| Compound | Symmetry | Theory | Result |
|---|---|---|---|
| Ta$_{2}$Ge$_{3}$ | #139 | DFT (r2SCAN) | net magnetization 0.00 Bohr magnetons per atom |
| Co$_{3}$NiPt$_{4}$ | #99 | DFT (r2SCAN) | G-modulus 95 GPa; elastic modulus (E) 252 GPa |